r2SCAN+rVV10 predicts that Cl2 on Ge(100)(2×1) with a single OH and a single H on each dimer, the OH groups aligned on one side of the row (adsorbed as the whole molecule, 0.78 per square nanometre) (remark: at best metastable, as a reacted form is lower in r2SCAN+rVV10) has a shortest bond from adsorbate Cl to surface O of 2.37 Å, a shortest hydrogen bond (O-H···Cl, from the surface's H to the acceptor) of 2.44 Å and a largest change in Cl-Cl bond length on adsorption of 0.070 Å.